Computed values

crystal & space group & system & functional & remark & result & measured \\
\hline
TiNbGe₄ & F222, #22 & - & r²SCAN & - & density of states within about 0.2 eV of the Fermi level 0.323 states/eV per atom & - \\
In₁₀P₈SbAs & Pm, #6 & - & PET-MAD-S 1.6+D3(BJ) (machine-learned potential) & - & bulk modulus 63 GPa & - \\
Zr3WMo2N6 & P3m1 & at 5 GPa & r²SCAN & - & volume 11 Å³ per atom & - \\
hexagonal diamond Si & - & - & HSE06 & - & computed smallest direct gap 1.780 eV & Si (Fd-3m): smallest direct gap = 3.4 eV (300 K) \\
FeCo₅Pd₂ & P3m1, #156 & - & LDA & - & density of states within about 0.2 eV of the Fermi level 0.956 states/eV per atom; spin polarisation near the Fermi level -41.44 %; largest spin moment on one atom 2.495 μB & - \\
CrAlBr₆ & - & 2D slab, at the lattice parameters of CrFeBr₆ & LDA & - & largest spin moment on one atom 3.180 μB & - \\
Ta2Cr2TiC5 & I4/mmm & - & r²SCAN & - & net magnetic moment 0.5 μB per atom & - \\
Zn6STe5 & Cm & - & r²SCAN & doubtful: it includes the strain energy of another functional's geometry & formation energy -0.6 eV per atom & - \\
nordenskiöldine (CaB₂SnO₆) & - & - & r²SCAN & - & computed band gap 4.7 eV & - \\
Sc₂InAlO₆ & R3, #146 & R3 site ordering, fraction of unlike pairs = 100% & r2SCAN0 & - & computed band gap 6.4 eV & - \\
BaCaTi₂O₆ & Fm3̄m, #225 & at the lattice parameters of BaSrTi₂O₆ & B3LYP & - & computed band gap 3.6 eV & - \\
zinc-blende CdTe & - & - & PBE & - & computed band gap 0.6 eV & band gap = 1.44 eV (cubic, direct) \\
Cd3Hg2S2Te3 & Cm & -3% biaxial strain in the (001) plane & LDA & - & longest distance from Hg to its first shell of neighbours 2.766 Å; strain normal to the (001) plane 4.128 % & - \\
Ga₂SbBr & P6̄m2, #187 & - & rev-vdW-DF2 & doubtful & volume 30 Å³ per atom & - \\
GdPd₄As₆ & C2/c, #15 & - & PBE+U & - & formation energy -0.5 eV per atom & - \\
PtCrO₂ & C2/m, #12 & +3.6% [001] uniaxial strain & LDA & - & net magnetic moment 0.0 μB per atom & - \\